Simulation summary

Q: What does r²SCAN+U give for the strontium copper platinum oxide SrCuPt2O6 (Cmmm)?
A: The density is 8.76 g/cm³ and the energy above competing phases is 43 meV/atom.

Task: estimate the r²SCAN+U result for Cr3(P2O7)2 (P-1).
Answer: density 3.54 g/cm³ and energy above competing phases 6 meV/atom

Task: estimate the DFT (r2SCAN) result for Mg2Zn2GaAsSe4 (R3m).
Answer: density 4.41 g/cm³ and cohesive energy 3.21 eV/atom

Q: What does r²SCAN+rVV10 give for the lead tin sulfide PbSnS2 (P2_1/c)?
A: The density is 6.39 g/cm³, the energy above competing phases is 10 meV/atom and the cohesive energy is 3.77 eV/atom.
In the lab, PbSnS2 (teallite, Pnma) shows a density of 6.36 g/cm³ (measured specific gravity).

Task: estimate the DFT (r2SCAN) result for the thallium mercury oxide Tl3HgO4 (Pm-3m).
Answer: density 11.62 g/cm³, cohesive energy 2.71 eV/atom and states at Fermi level 0.342 per eV per atom

Task: estimate the r²SCAN+rVV10 result for RbTiO(NO3)3 (P2_1).
Answer: density 2.71 g/cm³, energy above competing phases 6 meV/atom and cohesive energy 4.40 eV/atom

Task: estimate the r²SCAN+rVV10 result for Cs4Cd2GeSiTe8 (Pca2_1).
Answer: density 4.94 g/cm³, energy above competing phases 27 meV/atom and cohesive energy 2.91 eV/atom

Q: What does r²SCAN+U give for the gadolinium iron oxide GdFeO3 (R3c)?
A: The density is 7.40 g/cm³ and the energy above competing phases is 44 meV/atom.
Measurements on GdFeO3 (perovskite, Pnma) find a density of 7.531 g/cm³ (from unit-cell volume).

Q: What does DFT-PBEsol give for SrGe3Si4 (R-3m)?
A: The density is 3.91 g/cm³, the energy above competing phases is 39 meV/atom and the states at Fermi level is 0.07 per eV per atom.

Q: What does DFT (r2SCAN) give for the palladium tin oxide Pd3SnO8 (P2_1/m)?
A: The density is 6.43 g/cm³ and the cohesive energy is 3.96 eV/atom.

Q: What does r²SCAN+rVV10 give for Lu4Pt3N4 (P-43m)?
A: The density is 13.10 g/cm³, the energy above competing phases is 858 meV/atom, the cohesive energy is 5.81 eV/atom and the states at Fermi level is 0.22 per eV per atom.

Task: estimate the DFT (r2SCAN) result for Cd4Si2O7F2 (P2_1/c).
Answer: density 5.56 g/cm³, energy above competing phases 2 meV/atom and cohesive energy 4.60 eV/atom

Q: What does DFT (r2SCAN) give for the magnesium silver phosphide MgAgP (F-43m)?
A: The density is 4.77 g/cm³, the energy above competing phases is 73 meV/atom and the cohesive energy is 3.06 eV/atom.

Q: What does DFT (r2SCAN) give for AgZnAuSiTe4 (I-4)?
A: The density is 6.40 g/cm³, the energy above competing phases is 40 meV/atom and the cohesive energy is 2.88 eV/atom.

Q: What does DFT (r2SCAN) give for ScGa (Cmcm)?
A: The density is 4.78 g/cm³, the energy above competing phases is -35 meV/atom, the cohesive energy is 4.12 eV/atom and the states at Fermi level is 0.65 per eV per atom.

Task: estimate the DFT-PBEsol result for the nickel gallium aluminum germanide Ni3GaAlGe (P-6m2).
Answer: density 6.98 g/cm³, energy above competing phases 57 meV/atom and states at Fermi level 0.52 per eV per atom